{"compound": "α-gallium nitride", "system": "vacancy–Si complex (VGa–SiGa), charge -1, spin 1/2, about C1 symmetry, nucleus: Ga with 4 N at 1.92 to 1.96 Å, 1.92 Å from the atom with the most spin, the higher in isotropic coupling's size of 2 such", "method": "r2SCAN on HSE06 geometries", "remark": "the isotropic part lacks core polarization; in a test radical the isotropic part was over 25% off the all-electron value", "isotropic hyperfine parameter a(⁶⁹Ga) [MHz]": -102, "b(⁶⁹Ga) (axial hf term, A∥ = a + 2b) [MHz]": 1.05}